Simulation summary

Crystal	System	Theory	Remark	C_Q(¹⁷O) [MHz]
amorphous Ga2O3	O atom (bonded to 3 Ga; 2.41 Å from the defect) at an O vacancy holding two H (charge +2; as one H on metal and a hydroxyl; the missing O was bonded to 3 Ga; nearest metals Ga at 1.8 Å, Ga at 1.8 Å, Ga at 2.6 Å, Ga at 3.1 Å and Ga at 3.5 Å)	LAK on r2SCAN geometries	such values missed their lab check; a learned potential made the glass	5.07